Computed values

Crystal; Space group; Case; Method; Remark; Result
AuSi7C8; Cm; far pair; N12; -; pair binding energy (negative = bound) -2.119 eV
KAu2AsO4; I-42m; -; SevenNet-0 (machine-learned potential); -; highest Gamma-point phonon wavenumber of the calculated cell 642.9 cm-1
Mg2ZnN2; I4/mmm; -; LDA; -; formation energy from the elements -0.6 eV/atom
AlPTe2Se2; P1; -; vdW-DF3-opt1; doubtful: it relaxed to a cell whose proportions differ from the given one's by over 8%; average volume per atom 28 Å^3/atom
intermetallic PtPd3Au2; P4/mmm, no. 123; -; PBEsol; -; formation energy from the elements -0.1 eV/atom
intermetallic Ti2NbPt3(001); Imma, no. 74; 5.9 Å thick layer; PET-OMat-S (machine-learned potential); -; surface formation energy 2.2 J/m²
intermetallic ScCoSn4; Fmmm, no. 69; substitutional Rh impurity at the Co site (Rh_{Co}), sublattice concentration 1/4; optB88-vdW; -; electronic density of states near the Fermi level (within about 0.4 eV) 0.540 states/eV per atom
intermetallic Sc5RhIn4; P4/mmm, no. 123; -; PBEsol; doubtful; net magnetization 0.0 μB per atom
Sc3HfSn2C2; P3m1; (11-20) surface, 8.3 Å film; r2SCAN; -; "average distance from each atom to its closest neighbor 2.389 Å; separation of the film's two opposite outermost atomic planes 6.706 Å; min. internuclear distance 2.103 Å"
Sn4PtS10; P-3m1; Sb substituting for S (site 3 of 5), 1 in 30; rVV10; -; substitutional energy 2.0 eV
Al2GaP2Sb(010); Cm, no. 8; 10.0 Å thick layer; HSE06; -; computed smallest direct gap 1.571 eV
YRhAu2; I4/mmm; -; optB88-vdW; -; electronic density of states near the Fermi level (within about 0.4 eV) 0.469 states/eV per atom
intermetallic YAgIn5; P4/mmm, no. 123; -; HSE06; -; electronic density of states near the Fermi level (within about 0.4 eV) 0.367 states/eV per atom
intermetallic Co4Cu5AgAl4; P-1, no. 2; -; MACE-MPA-0 (machine-learned potential); -; B0 137 GPa
YIrPtSi2 (yttrium iridium platinum silicide); P4/nmm, no. 129; (100) facet, 6.1 Å thick layer; optB88-vdW; -; vacuum work function 4.6 eV
SrPd2InSi (strontium palladium indium silicide); P4/nmm, no. 129; neutral vacant Sr site (Vac_{Sr}), 30-atom host supercell; HSE06; -; electronic density of states near the Fermi level (within about 0.4 eV) 0.417 states/eV per atom